{"compound": "hexagonal Ag3Br2I", "space_group": "P-6m2", "method": "DFT-PBEsol", "E_f [eV/atom]": -0.31}